Simulation summary

With rev-vdW-DF2//r2SCAN+rVV10, we obtain for the reaction O-H* + Ir(EtCp)(cod) → O-Ir(cod)* + EtCpH (first ligand exchange; cod = 1,5-cyclooctadiene) on hydroxylated α-cristobalite SiO2(101) with 4.9 single silanols per nm² (surface supercell of 1.63 nm²) (remark: r2SCAN+rVV10 missed its lab check on barriers; the path ends above the lowest product, and the step's own rise may be far lower; the saddle may be that of another motion) an overall kinetic barrier for reaction and desorption (largest cumulative climb between any state and a later one) of 2.28 eV.